Computed values

A Cl-for-C substitution in 4H-SiC (h configuration on the C sublattice, M(q = +1) = 0 μ_B, M(q = 0) = 1 μ_B) was studied in DD-r2SCAN (remark: the spin is unsure; a lower electronic state was found; such barriers missed their lab check, and real ones can be far lower), where its Marcus barrier for electron capture in charge state +1 equals 0.01 eV and its Marcus barrier for hole capture in charge state 0 equals 1.22 eV.
Au on Si's site next to Sb on Si's site in diamond cubic Si (Fd-3m) (net spin 2 μB at charge 0 and 1 μB at charge -1) was studied in r2SCAN meta-GGA (remark: the spin is unsure; the carrier changes its orbital on the way; such barriers missed their lab check, and real ones can be far lower), where its Marcus barrier for electron capture in charge state 0 equals 0.01 eV and its Marcus barrier for hole capture in charge state -1 equals 0.43 eV.
Within HSE06 hybrid DFT, the Ti interstitial in GaN (total magnetic moment 1 μB for q = +3 and 2 μB for q = +2) (remark: one vibration describes it poorly; such barriers missed their lab check, and real ones can be far lower) is found to have a Marcus barrier for electron capture in charge state +3 of 0.04 eV and a Marcus barrier for hole capture in charge state +2 of 0.25 eV.
Within r2SCAN meta-GGA, a Na-for-Hf substitution in m-HfO2 (total magnetic moment 1 μB for q = -2 and 0 μB for q = -3) (remark: one charge is never the lowest (negative U); from an extrapolated curve; such barriers missed their lab check, and real ones can be far lower) is found to have a Marcus barrier for electron capture in charge state -2 of 1.53 eV.
Within HISS, a C-for-O substitution in monoclinic Ga2O3 (at the O site with 3 Ga neighbors (average distance 1.87 Å), spin moment 1 μB in the +1 charge state and 0 μB in the 0 charge state) (remark: one charge is never the lowest (negative U); the host also self-traps holes; such barriers missed their lab check, and real ones can be far lower) is found to have a Marcus barrier for hole capture in charge state 0 of 0.16 eV.
A Hg-for-Si substitution in β-Si3N4 (P6_3/m) (total magnetic moment 2 μB for q = 0 and 1 μB for q = -1) was studied in HSE06 hybrid DFT (remark: such barriers missed their lab check, and real ones can be far lower), where its Marcus barrier for hole capture in charge state -1 equals 0.04 eV.
A complex of a Ge-site vacancy and a B-for-Si substitution in zinc-blende SiGe (chemically ordered alloy, total spin moment of 0 μ_B in the -1 charge state and 1 μ_B in the -2 charge state) was studied in HSE06 hybrid DFT (remark: the same atoms are lower as another defect; the spin is unsure; the pair isn't bound at some charges; other motions may carry the capture; the carrier changes its orbital on the way; such barriers missed their lab check, and real ones can be far lower), where its Marcus barrier for hole capture in charge state -2 equals 0.87 eV.
Se on O's site in α-Al2O3 (R-3c) (net spin 0 μB at charge +4 and 1 μB at charge +3) was studied in HSE06 hybrid DFT (remark: it has rearranged away from the named sites; one charge is never the lowest (negative U); an unsure charge correction; such barriers missed their lab check, and real ones can be far lower), where its Marcus barrier for electron capture in charge state +4 equals 0.95 eV, its hole capture barrier E_b (classical, CCD, initial charge state q = +3) equals 0.18 eV and its Marcus barrier for hole capture in charge state +3 equals 0.17 eV.
A complex of the H interstitial and a Mg-for-Si substitution in α-quartz SiO2 (total spin moment of 0 μB in the +1 charge state and 1 μB in the 0 charge state, with a metastable structure in the 0 charge state) was studied in HSE06 hybrid DFT (remark: it has rearranged away from the named sites; a lower electronic state was found; one vibration describes it poorly; such barriers missed their lab check, and real ones can be far lower), where its Marcus barrier for electron capture in charge state +1 equals 0.32 eV, its hole capture barrier E_b (classical, CCD, initial charge state q = 0) equals 0.35 eV and its Marcus barrier for hole capture in charge state 0 equals 0.29 eV.
Within HSE06 hybrid DFT, a complex of an Al-site vacancy and an Y-for-Al substitution in AlN (total spin moment of 2 μB in the -1 charge state and 1 μB in the -2 charge state, with a metastable structure in the -2 charge state) (remark: the carrier changes its orbital on the way; such barriers missed their lab check, and real ones can be far lower) is found to have a Marcus barrier for electron capture in charge state -1 of 2.05 eV and a Marcus barrier for hole capture in charge state -2 of 1.01 eV.
Within HISS, a Co-for-Hf substitution in HfZrO4 (Pc) (total magnetic moment 4 μB for q = -1 and 3 μB for q = -2) (remark: the host also self-traps holes; such barriers missed their lab check, and real ones can be far lower) is found to have a Marcus barrier for hole capture in charge state -2 of 0.24 eV.